[HSE06] MgSi4 [I4/m] (remark: doubtful: it includes the strain energy of another functional's geometry): E_f = 0.4 eV per atom
[r2SCAN] GaMnPt2 [P4/mmm] (remark: not the ground state): E_f = -0.7 eV per atom
[optB88-vdW] CaCo2Ge2 [I4/mmm] (remark: doubtful: it includes the strain energy of another functional's geometry): E_f = -0.5 eV per atom
[r²SCAN-L] SSb2Sn2Te4 [P-3m1] (remark: doubtful: it includes the strain energy of another functional's geometry): E_f = -0.2 eV per atom
[PBEsol] Ag2Al3Sc [P6/mmm]: E_f = -0.2 eV per atom
[MS0] silver thiophosphate [I-42m]: E_f = -0.2 eV per atom
[r2SCAN] Al4SnSiTe2 [I-4]: E_f = -0.2 eV per atom
[vdW-DF-cx] Cl6Cs2SnSr [Fm-3m] (remark: doubtful: it includes the strain energy of another functional's geometry): E_f = -2.2 eV per atom
[LDA] BaSrF2 [R-3m]: E_f = -3.0 eV per atom
[PBEsol] zinc orthotitanate [Pbam] (remark: doubtful: two programs disagree under PBEsol): E_f = -2.1 eV per atom; vs observed: Zn2TiO4 (spinel, Fd-3m): formation enthalpy = -1652.1 kJ/mol (298.15 K)
[MACE-MPA-0 (machine-learned potential)] MgS4Se2Zn5 [P3m1]: E_f = -0.8 eV per atom
[HSE06] AsGaIn2N2 [P3m1] (remark: doubtful: it includes the strain energy of another functional's geometry): E_f = 0.0 eV per atom
[HSE06] BaMgSr2 [Fm-3m]: E_f = 0.1 eV per atom
[r2SCAN] CNbSiTi [Pmm2]: E_f = -0.3 eV per atom
[HSE06] orthorhombic ZnGeN2 [Pna21]: E_f = -0.3 eV per atom
[r²SCAN+D3(BJ)] AsI4Sb3Te4 [Cm]: E_f = -0.3 eV per atom
[LDA] Hg2AgInSe4 [I-42m]: E_f = -0.3 eV per atom
[optB88-vdW] molybdenum triboride [R-3m]: E_f = -0.3 eV per atom
[PET-OMat-S (machine-learned potential)] Pt5Re [Cmmm]: E_f = 0.0 eV per atom
[HSE06] In2MnV [F-43m]: E_f = 0.3 eV per atom
[HSE06] TiMo3Ga2C2 [P3m1] (remark: doubtful: it includes the strain energy of another functional's geometry): E_f = -0.4 eV per atom
[r2SCAN] Ag2Al2Se3Te [C2]: E_f = -0.7 eV per atom
[HSE06] Na2LaAgI6 [P-3m1]: E_f = -1.3 eV per atom
[LDA] Bi2BrIO2 [P4mm]: E_f = -1.4 eV per atom
[PET-OMat-S (machine-learned potential)] Li2CuRh3S6 [R-3]: E_f = -0.6 eV per atom
[PET-MAD-S 1.6 (machine-learned potential)] Na4InI5 [Immm]: E_f = -1.4 eV per atom
[RPA@r²SCAN] gallium phosphide: E_f = -0.5 eV per atom; vs observed: formation enthalpy = -24.4 kcal/mol, or -0.529 eV/atom (sphalerite, 298 K, dissociation pressure)
[PET-OMAD-S (machine-learned potential)] cadmium tin arsenide [P-4m2]: E_f = -0.1 eV per atom; vs observed: CdSnAs2 (I-42d): formation enthalpy = -60.7 kJ/mol
[r2SCAN] CdCu2GeSSe3 [Cm]: E_f = -0.4 eV per atom
[PBEsol] AlCu2GaO2Se2 [C2]: E_f = -0.9 eV per atom
[PET-OMat-S (machine-learned potential)] Ag5Cr [Cmmm]: E_f = 0.2 eV per atom
[LDA] InMoNi6 [P4/mmm]: E_f = -0.1 eV per atom